First-principles data

crystal	space group	system	method	remark	result
formation of C* and O* from CO* on Ru(10-15) already covered by 8.9 CO per nm²	-	cell cross-section 1.35 nm^2	rev-vdW-DF2	this method missed its lab check on clean surfaces' barriers; the layer rearranges into a higher form than its reference, and a lower one may exist; the search may have missed a lower arrangement of the layer; any barrier to entering the layer is left out	TS energy vs. gas-phase reactant -0.63 eV
a-In-Zn-O (cation ratio In:Zn = 1:3)	-	O atom (neighbours In at 2.11 Å (which has 5 O), Zn at 2.12 Å (4 O), In at 2.17 Å (5 O), In at 2.20 Å (6 O); 2.89 Å from the defect) at an O vacancy (charge +1; the missing O was bonded to 2 In and 2 Zn; nearest metals In at 2.0 Å, Zn at 2.4 Å, In at 2.5 Å, Zn at 2.7 Å and Zn at 2.8 Å)	LAK on r²SCAN geometries	a learned potential made the glass; it may ionize in a larger cell; this form is never the stable one in HSE06	s-projected atomic spin population (PAW sphere) 0.007 electrons; spin-up minus spin-down p occupancy of the atom's PAW sphere 0.054 electrons
nickel cluster containing 6 atoms, supported on molybdenum(110)	-	lowest-energy non-flat-lying structure	r²SCAN+rVV10	-	min. d(Ni–Ni), intracluster 2.27 Å; nearest-neighbor distance to a surface Mo atom 2.33 Å; overall charge state of the cluster from Bader charge analysis -1.67 e; μ_spin(cluster), Hirshfeld 1.3 μ_B; adhesion energy from a single-point free-cluster reference at the supported geometry (positive if bound) 15.41 eV
gaseous (3-dimethylaminopropyl)dimethylindium (InMe2(dmp))	-	C atom (bonded to 2 H, N and C), one molecule in free space	r²SCAN+rVV10	-	d_min(C–H) 1.09 Å; longest C-H bond distance 1.10 Å; interatomic distance between bonded C and N atoms 1.48 Å; C–C bond length 1.53 Å
(101) surface of α-cristobalite SiO2 with 4.9 NH2 groups per nm²	-	band of the Si-N stretch of NH2 bonded to Hf and Si (mixed with the motion of the slab's own bonds; one mode per cell) at the reacting site after the step N-H* + Hf(NEtMe)4 → N-Hf(NEtMe)3* + HNEtMe, supercell cross-section 1.6 nm²	rev-vdW-DF2	one of several forms of this termination; the product may have lower forms	average interatomic distance in the bonds that stretch 1.768 Å
aniline adsorbed on fluorinated monoclinic ZrO2(-111), with 18.0 F per nm²	-	coverage 0.75 per nm², intact	RPBE-D3//r²SCAN+rVV10	not checked against measurements; the surface is metastable, as it has a lower form; a bond of the surface opens	adsorbate binding energy E_b (more negative = stronger binding) -1.11 eV
aqueous cleavage of the Si-Si bond of SiF-Si at a corner of a ten-atom cage cut from silicon and capped with H, as on a (111) face (a cluster model of silicon) by F⁻	-	3 extra explicit H2O, [etchant] = 1 M, associative pathway	r²SCAN-D4/SMD//B3LYP-D4	this method missed its lab check	Gibbs free energy of the reactant complex relative to the separated reactants at 25 °C 32.8 kJ/mol; relative free energy ΔG of the adduct IM1 at 25 °C (separated reactants taken as zero) 23.1 kJ/mol; Gibbs free energy change at 25 °C from the separated reactants to the second intermediate, with the bond broken and a new group bonded to the central atom 62.5 kJ/mol; relative Gibbs energy of IM3 at 25 °C (bond broken, new group bound to the center, separated reactants = 0) 64.2 kJ/mol; Gibbs free energy of the fourth transition state (H transfer) relative to the separated reactants at 25 °C 57.0 kJ/mol; product-complex free energy at 25 °C, referenced to the free reactants -60.5 kJ/mol
F-covered monoclinic HfO2(-111), 18.3 F atoms/nm²	-	reaction Hf* + F* + SiH4(g) → HfH* + SiH3F(g) at a top Hf atom (originally bonded to already come out onto the surface, 6.3 Å from its site, and has 6 F), on a reconstructed surface, cell area 1.31 nm²	r²SCAN+rVV10	not checked against measurements; the surface has many rebuilt forms, and lower ones may exist; the surface is metastable, as it has a lower form	reaction energy of the ligand's uptake 1.11 eV
Sc + Sc system (two neutral atoms in free space)	-	lowest-energy spin-unrestricted solution found	scalar-relativistic r²SCAN	-	expectation value of the total spin-squared operator S² at r = 0.2 Å 0.00; expectation value of the total spin-squared operator S² at r = 0.25 Å 2.02; expectation value of the total spin-squared operator S² at r = 0.3 Å 2.01; expectation value of the total spin-squared operator S² at r = 0.35 Å 0.00; expectation value of the total spin-squared operator S² at r = 0.4 Å 0.00; expectation value of the total spin-squared operator S² at r = 0.45 Å 0.00
the gas-phase dissociative electron attachment e⁻ + VCl → V + Cl⁻	-	-	PBE0-D3(BJ)//ωB97X-D3(BJ)	not checked against measurements; a ground state's spin is unsure	reaction threshold energy from thermochemistry at 0 K 1.16 eV
CF4 on Si(100)(2×1) with a single NH2 and a single H on each dimer, the NH2 groups aligned on one side of the row	-	0.85 intact molecules per nm²	RPBE-D3//r²SCAN+rVV10	not checked against measurements	adsorbate binding energy E_b (more negative = stronger binding) -0.10 eV
gas-phase dissociation ZnMe(CH2Ph) → ZnMe + CH2Ph	-	-	ωB97M-V//ωB97X-D3(BJ)	not checked against measurements	bond cleavage energy at 0 K 2.63 eV
the reaction OH* → H* + O* on Rh(111) precovered with 7.9 O per nm²	-	1.01 nm² cell	rev-vdW-DF2	not checked against measurements; the layer rearranges into a higher form than its reference, and a lower one may exist; the search may have missed a lower arrangement of the layer	ΔE of reaction with adsorbates at infinite separation 0.35 eV
InGaZnO4 (amorphous)	-	H atom (neighbours In at 1.71 Å (which has 3 O), In at 2.33 Å (5 O); nearest O at 2.25 and 2.77 Å) at an O vacancy holding one H (charge -1; as H on metal; the missing O was bonded to 3 In and 1 Zn; nearest metals Zn at 1.6 Å, In at 1.9 Å, In at 2.4 Å, In at 2.4 Å and Ga at 3.5 Å)	HSE06 on r²SCAN geometries	such values missed their lab check, which had only other elements; a learned potential made the glass; metals trap two of the electrons, and in HSE06 such forms are almost never as stable as charge +1	²H quadrupole coupling C_Q (eQV_zz/h) 0.069 MHz; quadrupolar asymmetry 0.11
borophosphosilicate glass with three B and two P to 14 Si (modelled as Si28B6P4O75)	-	one NO molecule, at one cell's lowest site, centred 3.1 Å from the nearest atom of the undisturbed glass, closest contact N to O 2.92 Å	r²SCAN+rVV10	not checked against measurements; the glass is a bond-switching model; the search can miss sites where the gas takes an electron or reacts	energy of solution from the gas phase (negative if energetically favourable) -0.36 eV; ZPE correction to the solution energy 0.02 eV
gaseous TiCl(OH)	-	name: chloro(hydroxo)titanium	ωB97X-D3(BJ)	-	harmonic wavenumber of normal mode 1 of 6 in order of increasing frequency 20 cm⁻¹; harmonic wavenumber of normal mode 2 of 6 in order of increasing frequency 388 cm⁻¹; harmonic wavenumber of normal mode 3 of 6 in order of increasing frequency 446 cm⁻¹; harmonic wavenumber of normal mode 4 of 6 in order of increasing frequency 454 cm⁻¹; harmonic wavenumber of normal mode 5 of 6 in order of increasing frequency 739 cm⁻¹; harmonic wavenumber of normal mode 6 of 6 in order of increasing frequency 3983 cm⁻¹
MgPd5P	P4/mmm	-	r2SCAN	-	a 3.907 Å; c-axis length 6.908 Å
a-In-Zn-O (cation ratio In:Zn = 1:5)	-	O atom (neighbours Zn at 1.95 Å (which has 4 O), Zn at 1.96 Å (4 O), Zn at 2.00 Å (2 O), Zn at 2.24 Å (5 O); 3.77 Å from the defect) at an O vacancy holding one H (charge -1; as H on metal; the missing O was bonded to 4 Zn; nearest metals Zn at 1.8 Å, Zn at 1.9 Å, Zn at 2.2 Å, Zn at 2.8 Å and Zn at 3.4 Å)	r2SCAN	such values missed their lab check; a learned potential made the glass; it may ionize in a larger cell; metals trap two of the electrons, and in HSE06 such forms are almost never as stable as charge +1; the sign means little, as η is near 1	¹⁷O quadrupolar coupling constant C_Q -3.34 MHz; quadrupolar asymmetry 0.89
a-In-Ga-O (cation ratio In:Ga = 1:1)	-	In atom (with a share of the trapped electrons; neighbours O at 2.11, 2.19, 2.30 and 2.46 Å; nearest metal In at 2.93 Å; 3.68 Å from the defect) at interstitial H (charge -1; as a hydroxyl; nearest metals Ga at 2.3 Å, In at 2.5 Å, In at 2.7 Å, In at 2.7 Å and In at 2.9 Å)	r2SCAN	a learned potential made the glass; metals trap two of the electrons, and in HSE06 such forms are almost never as stable as charge +1	increase in s-electron count within the atomic sphere relative to the same atom without the defect 0.16
SiHF3 on Si-terminated RhSi(011) in the MnP structure, indexed with b < a < c	-	-	RPBE//rev-vdW-DF2	the same calculation in rev-vdW-DF2 missed its lab check	adsorption energy ΔE_ads (exothermic negative) 0.13 eV; formation energy taking HF(g), SiH4(g) and H2(g) as reference states -3.39 eV
zinc blende GaN with Gd on 33.3% of the cation sites	-	stress-free, one quasi-random Ga32Gd16N48 cell	HSE06 on r²SCAN+rVV10 geometries	not checked against measurements	energy relative to the wurtzite-type (B4) structure 69.0 meV per formula unit
bare TiSi2 (001) substrate (C54 phase)	-	C atom (bonded to H, C and N, and to Si of the surface) of intact adsorbed pyridine, adsorption density 0.64 nm⁻²	r²SCAN ΔSCF on r²SCAN+rVV10 geometries	not checked against measurements; the thin slab distorts; the surface is metastable, as it has a lower form	core-level C 1s binding-energy shift (relative to C bonded to H, N and C in gaseous pyridine, after adding the adsorbate-free surface's work function) -2.61 eV; initial-state part of the C 1s shift (relative to C bonded to H, N and C in gaseous pyridine, after adding the adsorbate-free surface's work function) 0.20 eV; final-state (screening) part of the C 1s shift (relative to C bonded to H, N and C in gaseous pyridine, after adding the adsorbate-free surface's work function) -2.81 eV
a Ge dangling bond (backed by two Ge and one O) near the interface of Al2O3 on Ge(001)	-	0.3 Å into the Ge from interface 2, the lower (001) face of Ge against Al2O3, total charge +1, reaction: among the atoms of Ge-H + H in a bond of the channel, a step that breaks Ge-H, Ge-H, Ge-H and O-Al and forms Ge-H, Ge-Ge and O-H	r2SCAN	one path at one site in one model; not checked against measurements	reaction energy, ΔE -2.06 eV
O-vacancy defect in an a-In-Zn-O film composition of In:Zn = 1:1 (atomic)	-	E_F − E_CBM = 0, Δμ = 0 with respect to ½O2	r2SCAN	a learned potential made the glass; not checked against measurements	inter-sample standard deviation of the lowest formation energy plus the long-range migration barrier, charge state +2 0.25 eV